DFT results

bare monoclinic ZrO2(-111), Zr atom (bonded to 4 N, and to 2 O of the surface) of intact adsorbed Zr(NMe2)4, coverage 0.75 per nm² / HSE06 ΔSCF on r2SCAN+rVV10 geometries (remark: its lab check passed, but had no case like this; its calibration, in a metal, may not carry over; at best metastable, as a reacted form is lower; less sure for a transition metal in a compound) / core-level Zr 3d5/2 binding energy (from the vacuum level of the adsorbate-free surface, calibrated to one measured line) 185.63 eV